First-principles data

* TbIrGa(101) slab [Pnma, No. 62]: r2SCAN adsorption energy of whole CH4 in r2SCAN -0.21 eV
* SrLa₂O₄(130) slab [Cmcm, No. 63]: r2SCAN adsorption energy of whole CH4 in r2SCAN -0.22 eV
* Li₈HfO₆(101̄0) slab [P6₃cm, No. 185]: r2SCAN adsorption energy of whole CH4 in r2SCAN -0.14 eV
* Mg₂Ir₂Zn(100) slab [Immm, No. 71]: r2SCAN adsorption energy of whole CH4 in r2SCAN -0.12 eV
* YbNiGe [Pnma], (101) surface: r2SCAN adsorption energy of whole CH4 in r2SCAN -0.23 eV
* Sr10Al4Si6O [Immm], (001) surface: r2SCAN adsorption energy of whole CH4 in r2SCAN -0.13 eV
* Zn₆GaHfTiO₄N₅(010) slab [Cc, No. 9]: r2SCAN adsorption energy of whole CH4 in r2SCAN -0.54 eV
* RhVO₄(100) slab [I4₁md, No. 109]: r2SCAN adsorption energy of whole CH4 in r2SCAN -0.54 eV
* Sc₄Ru₃Ga(100) slab [Im3̄m, No. 229]: r2SCAN adsorption energy of whole CH4 in r2SCAN -0.14 eV
* MgAl₂SiN₄(110) slab [Pmn2₁, No. 31]: r2SCAN adsorption energy of whole CH4 in r2SCAN -0.22 eV
* YNiGe [I41md], (112) surface: r2SCAN adsorption energy of whole CH4 in r2SCAN -0.18 eV
* ThIr₂As(010) slab [Cmcm, No. 63]: r2SCAN adsorption energy of whole CH4 in r2SCAN -0.18 eV
* Ce₃Ni₃Sb₄(110) slab [I4̄3d, No. 220]: r2SCAN adsorption energy of whole CH4 in r2SCAN -0.28 eV
* Ru₂GaAs(100) slab [P2₁, No. 4]: r2SCAN adsorption energy of whole CH4 in r2SCAN -0.24 eV
* LiMgScNb₆O₁₁(112̄0) slab [P3m1, No. 156]: r2SCAN adsorption energy of whole CH4 in r2SCAN -0.28 eV
* LiAlSi3O8 [P-1], (001) surface: r2SCAN adsorption energy of whole CH4 in r2SCAN -0.58 eV
* Li9MgIrPd7In6 [P2], (10-2) surface: r2SCAN adsorption energy of whole CH4 in r2SCAN -0.11 eV
* Sc₃Hf₂Ga₃(101̄0) slab [P6₃/mcm, No. 193]: r2SCAN adsorption energy of whole CH4 in r2SCAN -0.25 eV
* MgGa2O4 [P4122], (100) surface: r2SCAN adsorption energy of whole CH4 in r2SCAN -0.18 eV
* IrPd₃Pt₄Si₄(111) slab [P4̄3m, No. 215]: r2SCAN adsorption energy of whole CH4 in r2SCAN -0.12 eV
* CeCu4Ag [F-43m], (111) surface: r2SCAN adsorption energy of whole CH4 in r2SCAN -0.23 eV
* FeCr₂S₄(201̄) slab [C2/m, No. 12]: r2SCAN adsorption energy of whole CH4 in r2SCAN -0.10 eV
* BaAc2O4 [Pnma], (001) surface: r2SCAN adsorption energy of whole CH4 in r2SCAN -0.15 eV
* YHf₂(101̄1) slab [P6/mmm, No. 191]: r2SCAN adsorption energy of whole CH4 in r2SCAN -0.17 eV